SiC (P63/mmc) / GFN1-xTB (tight binding) / relative energy vs. the sphalerite-type polymorph 868.1 meV per atom
Se1 Zn1 (P6₃/mmc, hexagonal) / r2SCAN+rVV10 (remark: doubtful: it includes the strain energy of another functional's geometry) / relative energy vs. the sphalerite-type polymorph 303.8 meV per atom
B1 P1 (P6₃/mmc, hexagonal) / WC (remark: doubtful: it includes the strain energy of another functional's geometry) / relative energy vs. the sphalerite-type polymorph 1148 meV per atom